Calculated properties

Q: What does MACE-MPA-0 (machine-learned potential) give for the H_i× defect in HfSnS2Te2 (P-3m1, #164) (24-atom cell, from the pure elements) (remark: doubtful: it includes the strain energy of another functional's geometry)?
A: The E_f is 0.34 eV.